Cu (Fm-3m), ordered alloy with S on 1 of 16 Cu sites, neutral Cu15S cell of symmetry Im-3m, in tension along [110], other stresses relaxed | RPBE (remark: not checked against measurements; earlier instabilities weren't tested) | ideal tensile strength (ITS, first local maximum in true stress) 3.58 GPa | ε_eng at peak tensile stress 7.5 % | Δσ_ideal/σ_ideal(pure host) -19.2 %